scalar-relativistic r²SCAN run on isolated neutral S–Cr atom pair, lowest electronic state found, relative to the separate atoms (remark: not checked against measurements) finished: interatomic potential energy U(r) at r = 0.5 Å = 803.5 eV, interatomic potential energy U(r) at r = 0.6 Å = 473.5 eV, interatomic potential energy U(r) at r = 0.7 Å = 290.3 eV, interatomic potential energy U(r) at r = 0.8 Å = 173.7 eV, interatomic potential energy U(r) at r = 0.9 Å = 103.7 eV, interatomic potential energy U(r) at r = 1 Å = 63.83 eV
scalar-relativistic LDA run on isolated neutral B–Cu atom pair, lowest electronic state found, relative to the separate atoms (remark: not checked against measurements) finished: interatomic potential energy U(r) at r = 0.1 Å = 10236.1 eV, interatomic potential energy U(r) at r = 0.125 Å = 7119.2 eV, interatomic potential energy U(r) at r = 0.15 Å = 5169.6 eV, interatomic potential energy U(r) at r = 0.2 Å = 2940.7 eV, interatomic potential energy U(r) at r = 0.25 Å = 1803.1 eV, interatomic potential energy U(r) at r = 0.3 Å = 1179.0 eV
scalar-relativistic LDA run on isolated neutral Ni–Ru atom pair, lowest electronic state found, relative to the separate atoms (remark: not checked against measurements) finished: interatomic potential energy U(r) at r = 0.3 Å = 7866.7 eV, interatomic potential energy U(r) at r = 0.35 Å = 5282.2 eV, interatomic potential energy U(r) at r = 0.4 Å = 3657.7 eV, interatomic potential energy U(r) at r = 0.45 Å = 2607.8 eV, interatomic potential energy U(r) at r = 0.5 Å = 1913.2 eV, interatomic potential energy U(r) at r = 0.6 Å = 1015.4 eV
scalar-relativistic MP2 run on isolated neutral Ba–Ir atom pair, lowest electronic state found, relative to the separate atoms (remark: not checked against measurements; lacks spin-orbit coupling, which matters here; far from CCSD(T), as second order isn't enough) finished: interatomic potential energy U(r) at r = 1.8 Å = 1.542 eV, interatomic potential energy U(r) at r = 2 Å = -3.287 eV
scalar-relativistic ωB97M-V run on isolated neutral Sn–I atom pair, lowest electronic state found, relative to the separate atoms (remark: not checked against measurements) finished: interatomic potential energy U(r) at r = 1.4 Å = 59.33 eV, interatomic potential energy U(r) at r = 1.5 Å = 40.21 eV, interatomic potential energy U(r) at r = 1.6 Å = 26.98 eV, interatomic potential energy U(r) at r = 1.8 Å = 11.10 eV, interatomic potential energy U(r) at r = 2 Å = 3.182 eV, interatomic potential energy U(r) at r = 2.2 Å = -0.626 eV
scalar-relativistic MP2 run on isolated neutral Si–Cd atom pair, lowest electronic state found, relative to the separate atoms (remark: not checked against measurements) finished: interatomic potential energy U(r) at r = 1.1 Å = 67.63 eV, interatomic potential energy U(r) at r = 1.2 Å = 43.74 eV, interatomic potential energy U(r) at r = 1.3 Å = 28.77 eV, interatomic potential energy U(r) at r = 1.4 Å = 19.08 eV, interatomic potential energy U(r) at r = 1.5 Å = 12.70 eV, interatomic potential energy U(r) at r = 1.6 Å = 8.187 eV
scalar-relativistic LDA run on isolated neutral In–Bi atom pair, lowest electronic state found, relative to the separate atoms (remark: not checked against measurements) finished: interatomic potential energy U(r) at r = 0.9 Å = 554.6 eV, interatomic potential energy U(r) at r = 1 Å = 351.4 eV, interatomic potential energy U(r) at r = 1.1 Å = 223.4 eV
scalar-relativistic CCSD(T) run on an isolated pair of neutral Fe and Hf atoms, lowest electronic state found, relative to the separate atoms (remark: not checked against measurements; lacks spin-orbit coupling, which matters here) finished: interatomic potential energy U(r) at r = 1 Å = 117.9 eV, interatomic potential energy U(r) at r = 1.4 Å = 10.03 eV, interatomic potential energy U(r) at r = 1.6 Å = 0.958 eV
scalar-relativistic LDA run on isolated neutral Tc–Ba atom pair, lowest electronic state found, relative to the separate atoms (remark: not checked against measurements) finished: interatomic potential energy U(r) at r = 1.4 Å = 40.44 eV, interatomic potential energy U(r) at r = 1.5 Å = 23.83 eV, interatomic potential energy U(r) at r = 1.6 Å = 13.13 eV, interatomic potential energy U(r) at r = 1.8 Å = 2.030 eV, interatomic potential energy U(r) at r = 2 Å = -1.878 eV, interatomic potential energy U(r) at r = 2.2 Å = -3.014 eV
scalar-relativistic PBE0 run on isolated neutral K–Cr atom pair, lowest electronic state found, relative to the separate atoms (remark: not checked against measurements) finished: interatomic potential energy U(r) at r = 1.1 Å = 50.86 eV, interatomic potential energy U(r) at r = 1.2 Å = 34.51 eV, interatomic potential energy U(r) at r = 1.3 Å = 23.63 eV, interatomic potential energy U(r) at r = 1.4 Å = 16.34 eV, interatomic potential energy U(r) at r = 1.5 Å = 11.17 eV, interatomic potential energy U(r) at r = 1.6 Å = 7.723 eV
scalar-relativistic ωB97M-V run on isolated neutral Sr–Tc atom pair, lowest electronic state found, relative to the separate atoms (remark: not checked against measurements) finished: interatomic potential energy U(r) at r = 0.7 Å = 803.1 eV, interatomic potential energy U(r) at r = 0.8 Å = 498.8 eV, interatomic potential energy U(r) at r = 0.9 Å = 310.3 eV, interatomic potential energy U(r) at r = 1 Å = 193.2 eV, interatomic potential energy U(r) at r = 1.1 Å = 121.5 eV, interatomic potential energy U(r) at r = 1.2 Å = 76.99 eV
scalar-relativistic r²SCAN run on isolated neutral O–Pt atom pair, lowest electronic state found, relative to the separate atoms (remark: not checked against measurements; lacks spin-orbit coupling, which matters here) finished: interatomic potential energy U(r) at r = 0.8 Å = 158.7 eV, interatomic potential energy U(r) at r = 0.9 Å = 91.29 eV, interatomic potential energy U(r) at r = 1 Å = 51.86 eV, interatomic potential energy U(r) at r = 1.1 Å = 27.90 eV, interatomic potential energy U(r) at r = 1.2 Å = 13.25 eV, interatomic potential energy U(r) at r = 1.3 Å = 4.470 eV
scalar-relativistic r²SCAN run on an isolated pair of neutral Si and Os atoms, lowest electronic state found, relative to the separate atoms (remark: not checked against measurements) finished: interatomic potential energy U(r) at r = 0.6 Å = 829.5 eV, interatomic potential energy U(r) at r = 0.7 Å = 489.1 eV, interatomic potential energy U(r) at r = 0.8 Å = 300.3 eV
scalar-relativistic Hartree-Fock run on isolated neutral Pd–Ta atom pair, lowest electronic state found, relative to the separate atoms (remark: not checked against measurements; lacks spin-orbit coupling, which matters here) finished: interatomic potential energy U(r) at r = 1.1 Å = 142.7 eV, interatomic potential energy U(r) at r = 1.2 Å = 88.63 eV, interatomic potential energy U(r) at r = 1.3 Å = 55.05 eV, interatomic potential energy U(r) at r = 1.4 Å = 34.02 eV, interatomic potential energy U(r) at r = 1.5 Å = 20.90 eV, interatomic potential energy U(r) at r = 1.6 Å = 12.73 eV
scalar-relativistic r²SCAN run on isolated neutral Ca–Y atom pair, lowest electronic state found, relative to the separate atoms (remark: not checked against measurements) finished: interatomic potential energy U(r) at r = 1.2 Å = 62.33 eV, interatomic potential energy U(r) at r = 1.3 Å = 42.69 eV, interatomic potential energy U(r) at r = 1.4 Å = 29.36 eV, interatomic potential energy U(r) at r = 1.5 Å = 20.18 eV, interatomic potential energy U(r) at r = 1.6 Å = 13.83 eV, interatomic potential energy U(r) at r = 1.8 Å = 6.446 eV
scalar-relativistic CCSD(T) run on isolated neutral He–Au atom pair, lowest electronic state found, relative to the separate atoms (remark: not checked against measurements) finished: interatomic potential energy U(r) at r = 1.4 Å = 3.212 eV, interatomic potential energy U(r) at r = 1.5 Å = 2.194 eV, interatomic potential energy U(r) at r = 1.6 Å = 1.559 eV, interatomic potential energy U(r) at r = 1.8 Å = 0.865 eV, interatomic potential energy U(r) at r = 2 Å = 0.508 eV, interatomic potential energy U(r) at r = 2.2 Å = 0.296 eV
scalar-relativistic LDA run on an isolated pair of neutral K and Sc atoms, lowest electronic state found, relative to the separate atoms (remark: not checked against measurements) finished: interatomic potential energy U(r) at r = 1.8 Å = 3.947 eV, interatomic potential energy U(r) at r = 2 Å = 1.661 eV, interatomic potential energy U(r) at r = 2.2 Å = 0.601 eV, interatomic potential energy U(r) at r = 2.4 Å = 0.053 eV, interatomic potential energy U(r) at r = 2.6 Å = -0.274 eV, interatomic potential energy U(r) at r = 2.8 Å = -0.467 eV
scalar-relativistic r²SCAN run on isolated neutral Zn–Mo atom pair, lowest electronic state found, relative to the separate atoms (remark: not checked against measurements) finished: interatomic potential energy U(r) at r = 0.7 Å = 580.6 eV, interatomic potential energy U(r) at r = 0.8 Å = 339.6 eV, interatomic potential energy U(r) at r = 0.9 Å = 209.2 eV, interatomic potential energy U(r) at r = 1 Å = 133.2 eV, interatomic potential energy U(r) at r = 1.1 Å = 85.98 eV, interatomic potential energy U(r) at r = 1.2 Å = 56.03 eV
scalar-relativistic r²SCAN run on isolated neutral H–Zn atom pair, lowest electronic state found, relative to the separate atoms (remark: not checked against measurements) finished: interatomic potential energy U(r) at r = 0.6 Å = 36.12 eV, interatomic potential energy U(r) at r = 0.7 Å = 21.28 eV, interatomic potential energy U(r) at r = 0.8 Å = 12.48 eV, interatomic potential energy U(r) at r = 0.9 Å = 7.032 eV, interatomic potential energy U(r) at r = 1 Å = 3.617 eV, interatomic potential energy U(r) at r = 1.1 Å = 1.490 eV
scalar-relativistic ωB97M-V run on isolated neutral Cl–As atom pair, lowest electronic state found, relative to the separate atoms (remark: not checked against measurements) finished: interatomic potential energy U(r) at r = 1.1 Å = 63.26 eV, interatomic potential energy U(r) at r = 1.2 Å = 40.21 eV, interatomic potential energy U(r) at r = 1.3 Å = 24.58 eV, interatomic potential energy U(r) at r = 1.4 Å = 14.19 eV, interatomic potential energy U(r) at r = 1.5 Å = 7.380 eV, interatomic potential energy U(r) at r = 1.6 Å = 2.991 eV
scalar-relativistic Hartree-Fock run on isolated neutral C–Mg atom pair, lowest electronic state found, relative to the separate atoms (remark: not checked against measurements) finished: interatomic potential energy U(r) at r = 0.3 Å = 811.4 eV, interatomic potential energy U(r) at r = 0.35 Å = 573.4 eV, interatomic potential energy U(r) at r = 0.4 Å = 411.2 eV, interatomic potential energy U(r) at r = 0.45 Å = 299.5 eV, interatomic potential energy U(r) at r = 0.5 Å = 221.5 eV, interatomic potential energy U(r) at r = 0.6 Å = 127.2 eV
scalar-relativistic r²SCAN run on isolated neutral Nb–Cs atom pair, lowest electronic state found, relative to the separate atoms (remark: not checked against measurements) finished: interatomic potential energy U(r) at r = 0.8 Å = 646.1 eV, interatomic potential energy U(r) at r = 0.9 Å = 415.9 eV, interatomic potential energy U(r) at r = 1 Å = 277.0 eV, interatomic potential energy U(r) at r = 1.1 Å = 187.3 eV, interatomic potential energy U(r) at r = 1.2 Å = 127.3 eV, interatomic potential energy U(r) at r = 1.3 Å = 87.49 eV
scalar-relativistic MP2 run on isolated neutral Sb–Pt atom pair, lowest electronic state found, relative to the separate atoms (remark: not checked against measurements) finished: interatomic potential energy U(r) at r = 0.9 Å = 509.0 eV, interatomic potential energy U(r) at r = 1 Å = 322.8 eV, interatomic potential energy U(r) at r = 1.1 Å = 207.2 eV
scalar-relativistic Hartree-Fock run on isolated neutral Sc–Ga atom pair, lowest electronic state found, relative to the separate atoms (remark: not checked against measurements) finished: interatomic potential energy U(r) at r = 1.1 Å = 68.09 eV, interatomic potential energy U(r) at r = 1.2 Å = 46.08 eV, interatomic potential energy U(r) at r = 1.3 Å = 31.58 eV, interatomic potential energy U(r) at r = 1.4 Å = 21.97 eV, interatomic potential energy U(r) at r = 1.5 Å = 15.54 eV, interatomic potential energy U(r) at r = 1.6 Å = 11.11 eV
scalar-relativistic LDA run on isolated neutral Kr–Hf atom pair, lowest electronic state found, relative to the separate atoms (remark: not checked against measurements; lacks spin-orbit coupling, which matters here) finished: interatomic potential energy U(r) at r = 1.1 Å = 138.7 eV, interatomic potential energy U(r) at r = 1.2 Å = 92.04 eV, interatomic potential energy U(r) at r = 1.3 Å = 61.34 eV, interatomic potential energy U(r) at r = 1.4 Å = 41.32 eV, interatomic potential energy U(r) at r = 1.5 Å = 28.00 eV, interatomic potential energy U(r) at r = 1.6 Å = 19.01 eV
scalar-relativistic MP2 run on isolated neutral He–Li atom pair, lowest electronic state found, relative to the separate atoms (remark: not checked against measurements) finished: interatomic potential energy U(r) at r = 0.05 Å = 1367.3 eV, interatomic potential energy U(r) at r = 0.07 Å = 891.5 eV, interatomic potential energy U(r) at r = 0.1 Å = 548.8 eV, interatomic potential energy U(r) at r = 0.125 Å = 398.1 eV, interatomic potential energy U(r) at r = 0.15 Å = 303.5 eV, interatomic potential energy U(r) at r = 0.2 Å = 195.7 eV
scalar-relativistic r²SCAN run on isolated neutral C–Rb atom pair, lowest electronic state found, relative to the separate atoms (remark: not checked against measurements) finished: interatomic potential energy U(r) at r = 0.4 Å = 934.0 eV, interatomic potential energy U(r) at r = 0.45 Å = 676.8 eV, interatomic potential energy U(r) at r = 0.5 Å = 503.1 eV, interatomic potential energy U(r) at r = 0.6 Å = 297.4 eV, interatomic potential energy U(r) at r = 0.7 Å = 185.6 eV, interatomic potential energy U(r) at r = 0.8 Å = 116.3 eV
scalar-relativistic CCSD(T) run on an isolated pair of neutral Cl and V atoms, lowest electronic state found, relative to the separate atoms (remark: not checked against measurements) finished: interatomic potential energy U(r) at r = 1.2 Å = 29.49 eV, interatomic potential energy U(r) at r = 1.3 Å = 18.22 eV, interatomic potential energy U(r) at r = 1.4 Å = 10.59 eV
scalar-relativistic ωB97M-V run on an isolated pair of neutral C and Au atoms, lowest electronic state found, relative to the separate atoms (remark: not checked against measurements) finished: interatomic potential energy U(r) at r = 0.5 Å = 747.5 eV, interatomic potential energy U(r) at r = 0.6 Å = 419.6 eV, interatomic potential energy U(r) at r = 0.7 Å = 237.3 eV, interatomic potential energy U(r) at r = 0.8 Å = 135.7 eV, interatomic potential energy U(r) at r = 0.9 Å = 78.60 eV, interatomic potential energy U(r) at r = 1 Å = 45.64 eV
scalar-relativistic r²SCAN run on isolated neutral Ru–Tl atom pair, lowest electronic state found, relative to the separate atoms (remark: not checked against measurements) finished: interatomic potential energy U(r) at r = 0.4 Å = 8028.9 eV, interatomic potential energy U(r) at r = 0.45 Å = 5598.0 eV, interatomic potential energy U(r) at r = 0.5 Å = 4014.9 eV, interatomic potential energy U(r) at r = 0.6 Å = 2217.8 eV, interatomic potential energy U(r) at r = 0.7 Å = 1284.2 eV, interatomic potential energy U(r) at r = 0.8 Å = 756.5 eV
scalar-relativistic PBE0 run on isolated neutral Cd–Ba atom pair, lowest electronic state found, relative to the separate atoms (remark: not checked against measurements) finished: interatomic potential energy U(r) at r = 0.8 Å = 738.8 eV, interatomic potential energy U(r) at r = 0.9 Å = 466.5 eV, interatomic potential energy U(r) at r = 1 Å = 294.6 eV, interatomic potential energy U(r) at r = 1.1 Å = 189.1 eV, interatomic potential energy U(r) at r = 1.2 Å = 124.4 eV, interatomic potential energy U(r) at r = 1.3 Å = 83.77 eV
scalar-relativistic ωB97M-V run on isolated neutral Sb–Ir atom pair, lowest electronic state found, relative to the separate atoms (remark: not checked against measurements; lacks spin-orbit coupling, which matters here) finished: interatomic potential energy U(r) at r = 1.1 Å = 200.3 eV, interatomic potential energy U(r) at r = 1.2 Å = 129.3 eV, interatomic potential energy U(r) at r = 1.3 Å = 83.83 eV, interatomic potential energy U(r) at r = 1.4 Å = 53.26 eV, interatomic potential energy U(r) at r = 1.5 Å = 32.64 eV, interatomic potential energy U(r) at r = 1.6 Å = 19.19 eV